First-principles data

GaCl3 in C2/m
functional: r2SCAN+rVV10
energy required to separate the solid into free neutral atoms: 3.10 eV/atom
experimental value: GaCl3 (phase not stated): cohesive energy = 2.97 eV per atom (heats of formation)

Mo2C in Pbcn, on the r2SCAN structure
functional: RPA
energy required to separate the solid into free neutral atoms: 6.74 eV/atom
experimental value: Mo2C (β, hexagonal, P63/mmc): cohesive energy = 7.18 eV per atom (atomization energy from thermochemical data at 298 K)

Ta4AlC3 in P6_3/mmc
functional: r2SCAN
energy required to separate the solid into free neutral atoms: 7.90 eV/atom

ceria (CeO2) in Fm-3m
functional: r2SCAN+rVV10
energy required to separate the solid into free neutral atoms: 7.12 eV/atom

B2 ScAl in Pm-3m, structure relaxed at the r²SCAN level
functional: RPA
energy required to separate the solid into free neutral atoms: 4.04 eV/atom

Re2P in Pnma
functional: r2SCAN+rVV10
energy required to separate the solid into free neutral atoms: 6.84 eV/atom

L21 Co2MnGe
functional: r2SCAN
energy required to separate the solid into free neutral atoms: 4.40 eV/atom

calcite-type VBO3 in R-3c
functional: r2SCAN
energy required to separate the solid into free neutral atoms: 6.49 eV/atom

tetragonal Fe2B in I4/mcm
functional: r2SCAN
energy required to separate the solid into free neutral atoms: 5.42 eV/atom

ZrPd in Cmcm
functional: r2SCAN
energy required to separate the solid into free neutral atoms: 5.58 eV/atom

ilmenite CoTiO3
functional: r2SCAN
energy required to separate the solid into free neutral atoms: 6.05 eV/atom

spinel ZnSc2S4
functional: r2SCAN+rVV10
energy required to separate the solid into free neutral atoms: 5.06 eV/atom

rock-salt LaSe in Fm-3m
functional: r2SCAN
energy required to separate the solid into free neutral atoms: 5.49 eV/atom
experimental value: cohesive energy = 1062 kJ/mol, or 5.503 eV per atom (extrapolated to 0 K from high temperature, Knudsen effusion mass spectrometry)

LaPd2As2 in I4/mmm
functional: r2SCAN
energy required to separate the solid into free neutral atoms: 4.56 eV/atom

CrB-type YSi in Cmcm
functional: r2SCAN
energy required to separate the solid into free neutral atoms: 5.30 eV/atom

B2 NiAl in Pm-3m
functional: r2SCAN
energy required to separate the solid into free neutral atoms: 4.80 eV/atom

A15 Mo3Ga
functional: r2SCAN+rVV10
energy required to separate the solid into free neutral atoms: 5.46 eV/atom

Rh2O3 in R-3c
functional: r2SCAN
energy required to separate the solid into free neutral atoms: 4.75 eV/atom

Sn2P2Se6 in P21/c
functional: r2SCAN+rVV10
energy required to separate the solid into free neutral atoms: 3.32 eV/atom

RbH2PO4 in I-42d
functional: r2SCAN
energy required to separate the solid into free neutral atoms: 4.46 eV/atom

trirutile-type NiTa2O6
functional: r2SCAN
energy required to separate the solid into free neutral atoms: 6.87 eV/atom

MnP-type RhGe
functional: r2SCAN
energy required to separate the solid into free neutral atoms: 5.22 eV/atom

BaSnS2 in P2_1/c
functional: r2SCAN
energy required to separate the solid into free neutral atoms: 4.31 eV/atom

orthorhombic Ru2Si3
functional: r2SCAN+rVV10
energy required to separate the solid into free neutral atoms: 6.20 eV/atom

Pt2Si in I4/mmm
functional: r2SCAN
energy required to separate the solid into free neutral atoms: 6.09 eV/atom

TlCl in Pm-3m
functional: r2SCAN
energy required to separate the solid into free neutral atoms: 2.87 eV/atom
experimental value: cohesive energy = 508 kJ/mol (heats of formation)

B2 LaAg
functional: r2SCAN
energy required to separate the solid into free neutral atoms: 3.66 eV/atom

Cs2Ag2TiS4 in P42/mcm
functional: r2SCAN
energy required to separate the solid into free neutral atoms: 3.82 eV/atom

La5Ge3 in P6_3/mcm
functional: r2SCAN
energy required to separate the solid into free neutral atoms: 4.73 eV/atom

H3PO4 in P21/c
functional: r2SCAN
energy required to separate the solid into free neutral atoms: 4.33 eV/atom
experimental value: cohesive energy = 3243.3 kJ/mol (298 K)

ZrGeTe4 in Cmc2_1
functional: r2SCAN
energy required to separate the solid into free neutral atoms: 3.70 eV/atom

Au2HfAl in Fm-3m
functional: r2SCAN
energy required to separate the solid into free neutral atoms: 4.72 eV/atom